Calculated properties

- low-density a-InGaZnO<sub>4</sub> (ρ = 5.53 g/cm³), O atom (bonded to 3 In and 1 Ga at 1.97 to 2.34 Å), pristine structure from quench run 5: r2SCAN (remark: such values missed their lab check; a learned potential made the glass) ¹⁷O quadrupole coupling constant (C_Q) 2.14 MHz, asymmetry parameter η of the electric field gradient tensor 0.74